When Al substituting for Zn in Ba4AgZn (space group P4/mmm) (1 in 4) is calculated with DFT-PBEsol, the substitution energy E_sub is 0.08 eV.

We ran mBEEF on an arsenic atom occupying a sulfur lattice site (site 3 of 3) in monoclinic TiSnS2Se2 (space group Cm, #8) (1 in 12) (remark: doubtful: it includes the strain energy of another functional's geometry) and found that its substitution energy E_sub is 1.06 eV.

When a platinum atom occupying a palladium lattice site in tetragonal SrCa2Pd2 (space group P4/mbm, #127) (1 in 12) is calculated with DFT-r2SCAN, the substitution energy E_sub is -0.71 eV.

When Zr substituting for Nb in NbSi2 (space group P3112) (1 in 9) is calculated with DFT-r2SCAN, the substitution energy E_sub is 0.13 eV.

We ran PET-MAD-S 1.6 (machine-learned potential) on a lanthanum atom occupying a strontium lattice site in monoclinic SrCa2Zn2 (space group C2/m, #12) (1 in 5) and found that its substitution energy E_sub is 0.11 eV.

We ran DFT-PBEsol on an yttrium atom occupying a niobium lattice site (site 3 of 3) in orthorhombic Nb5Si3 (space group Fmmm, #69) (1 in 20) and found that its substitution energy E_sub is 0.75 eV.

We ran SevenNet-l3i5 (machine-learned potential) on a gold atom occupying a copper lattice site in tetragonal Pt2CuAl (space group P4/mmm, #123) (1 in 8) and found that its substitution energy E_sub is 0.65 eV.

We ran r2SCAN-L on a gallium atom occupying an aluminum lattice site (site 2 of 2) in orthorhombic V12Al3Ge (space group Pmmm, #47) (1 in 6) (remark: doubtful: it includes the strain energy of another functional's geometry) and found that its substitution energy E_sub is -0.07 eV.

When a lead atom occupying an indium lattice site (4-fold site) in triclinic SrPt2In2 (space group P-1, #2) (1 in 12) is calculated with DFT-HSE06 (remark: doubtful: it includes the strain energy of another functional's geometry), the substitution energy E_sub is 0.48 eV.

We ran DFT-r2SCAN on a copper atom occupying a gold lattice site in tetragonal Pt6AuSn (space group P4/mmm, #123) (1 in 4) and found that its substitution energy E_sub is -0.57 eV.

When a manganese atom occupying a titanium lattice site (6-fold site) in orthorhombic Ti3Fe4P4 (space group Immm, #71) (1 in 9) is calculated with GAM (remark: doubtful: it includes the strain energy of another functional's geometry), the substitution energy E_sub is 2.20 eV.

We ran r2SCAN-L on a zirconium atom occupying a hafnium lattice site in rhombohedral HfNb3WC5 (space group R3m, #160) (1 in 4) (remark: doubtful: it includes the strain energy of another functional's geometry) and found that its substitution energy E_sub is 0.17 eV.

We ran DFT-PBEsol on a nitrogen atom occupying an oxygen lattice site in tetragonal Ba2Y2Ge2O (space group I4/mmm, #139) (1 in 5) and found that its substitution energy E_sub is 2.93 eV.

When Bi substituting for S (site 2 of 3) in NaScP2S6 (space group Fdd2) (1 in 24) is calculated with SOGGA (remark: doubtful: it includes the strain energy of another functional's geometry), the substitution energy E_sub is 2.65 eV.

When Pb substituting for Ga (site 2 of 3) in La2IrPt3Ga4 (space group C222) (1 in 12) is calculated with DFT-r2SCAN, the substitution energy E_sub is 1.17 eV.

When an aluminum atom occupying a tin lattice site in hexagonal MgLaSn (space group P63/mmc, #194) (1 in 12) is calculated with PET-OMAD-S (machine-learned potential) (remark: doubtful: it relaxed to a cell whose proportions differ from the given one's by over 8%), the substitution energy E_sub is 1.13 eV.

When a platinum atom occupying an indium lattice site in zinc-blende InN (1 in 27) is calculated with DFT-r2SCAN, the substitution energy E_sub is 4.18 eV.

When a sulfur atom occupying an arsenic lattice site in tetragonal Rb2SrCaAs2 (space group P-4m2, #115) (1 in 8) is calculated with DFT-HSE06 (remark: doubtful: it includes the strain energy of another functional's geometry), the substitution energy E_sub is -0.48 eV.

We ran DFT-r2SCAN on a selenium atom occupying a sulfur lattice site (site 3 of 3) in hexagonal La3CuSiS7 (space group P63, #173) (1 in 28) and found that its substitution energy E_sub is 0.51 eV.

When a palladium atom occupying an aluminum lattice site (next to 5 Al and 6 Cu) in eta2-AlCu (1 in 15) is calculated with DFT-HSE06, the substitution energy E_sub is -0.78 eV.

When a bismuth atom occupying an antimony lattice site in cubic AuSnSb (space group F-43m, #216) (1 in 8) is calculated with DFT-r2SCAN, the substitution energy E_sub is -0.05 eV.

When a chlorine atom occupying a silicon lattice site in hexagonal CrSi2 (1 in 18) is calculated with DFT (LDA) (remark: doubtful: it includes the strain energy of another functional's geometry), the substitution energy E_sub is 3.90 eV.

When a tellurium atom occupying a phosphorus lattice site in tetragonal Ga4PAs3 (space group P-4m2, #115) (1 in 4) is calculated with MACE-MPA-0+D3(BJ) (machine-learned potential), the substitution energy E_sub is 0.29 eV.

When a silicon atom occupying an aluminum lattice site (site 2 of 2) in rhombohedral InAlSb2 (space group R3m, #160) (1 in 8) is calculated with PET-OMat-S+D3(BJ) (machine-learned potential), the substitution energy E_sub is 1.08 eV.